Calculated properties

| Crystal | System | Theory | Remark | Result |
|---|---|---|---|---|
| pristine TiN(100) | reaction Ru(tmm)(CO)3 → Ru(tmm)(CO)2* + CO* (Ru(tmm)(CO)3 = tricarbonyl(trimethylenemethane)ruthenium) at a full inhibitor layer of butylsilane (bound by SiH3(nBu) → SiC4H11* + ½ H2; 5.6 per nm²), A = 1.78 nm² per cell | optB88-vdW//r2SCAN+rVV10 | not checked against measurements; from a constrained structure, not a true saddle; its electronic state is in doubt | activation barrier (from the adsorbed state) 5.88 eV |
| bare a-HfO2 | reaction C4H9S* → C4H8 + S* + H* at a full inhibitor layer of butanethiol (bound by BuSH → C4H9S* + H*; 0.8 per nm²), A = 1.19 nm² per cell | HSE06-D3(BJ)//r2SCAN+rVV10 | r2SCAN+rVV10 missed its lab check on layers' densities and losses; one patch of a glass that a learned potential made | activation barrier 2.66 eV; reaction energy (to the adsorbed products) 0.73 eV; reaction energy (to the separated products) 1.41 eV; desorption energy of the gaseous product 0.68 eV |
| a-SiO2 (4.1 OH nm⁻²) bearing O-Ru(cymene)(chd·H)* from O-H* + Ru(cymene)(chd) → O-Ru(cymene)(chd·H)* | reaction Ru(cymene)(chd·H)* + H2 → RuH(cymene)* + chd·H2, A = 1.45 nm² per cell | optB88-vdW//r2SCAN+rVV10 | not checked against measurements; a higher saddle may lie on the way; a lower path may exist; a structure isn't fully relaxed; one patch of a glass that a learned potential made; the precursor's own reaction is doubtful; the slab has a lower form | activation barrier (from the adsorbed state) 1.52 eV; transition-state energy (relative to the separated reactants) 1.32 eV |
| Si(100)-(2×1), with one H on each dimer atom, carrying the product of Si-H* + MoCp2H2 → Si-MoH2(C5H5)* + CpH | reaction MoH2(C5H5)* + H2 → MoH3* + CpH, A = 1.18 nm² per cell | rev-vdW-DF2//r2SCAN+rVV10 | not checked against measurements; a barrierless path may exist; a higher saddle may lie on the way; the precursor's own reaction is doubtful; the saddle covers only part of the step | activation barrier (from the adsorbed state) 1.39 eV; transition-state energy (relative to the separated reactants) 1.34 eV |